Task: estimate the r2SCAN+rVV10 result for the reaction Ta-O-H* + SiH(NMe2)3 → Ta-O-SiH(NMe2)2* + HNMe2 (next cycle's ligand exchange; following O-H* + TaCl5 → O-TaCl4* + HCl and then O-TaCl4* + H2O → O-TaCl3(OH)* + HCl and then O-TaCl3(OH)* + H2O → O-TaCl2(OH)2* + HCl and then O-TaCl2(OH)2* + H2O → O-TaCl(OH)3* + HCl and then O-TaCl(OH)3* + H2O → O-Ta(OH)4* + HCl; the grafted Ta is bonded to one O and one OH of the surface) on α-cristobalite SiO2(101) with 4.9 single silanols per nm² (1.63 nm² cell) (remark: not checked against measurements).
Answer: adsorption energy before reaction (negative if bound) -1.35 eV, reaction energy (from the separated reactants to the separated products) -1.04 eV, reaction energy (from the separated reactants to the separated products, at the best site found) -1.22 eV, reaction energy (from the separated reactants to the adsorbed products, before desorption) -1.47 eV and desorption energy of the gaseous product 0.43 eV

Q: What does rev-vdW-DF2//r2SCAN+rVV10 give for the etch step (*Ge)(*GeH)2GeCl + HF(g) → (*Ge)(*GeH)GeClF + *GeH2 (HF breaking the Ge-Ge chain bond) on Ge(110) with a monolayer of H (one on each outermost Ge atom) (1.36 nm² supercell) (remark: not checked against measurements)?
A: The adsorption energy before reaction (negative if bound) is -0.31 eV, the reaction energy (from the separated reactants to the product) is 0.98 eV and the reaction energy (from the separated reactants to the product, at the best site found) is 0.87 eV.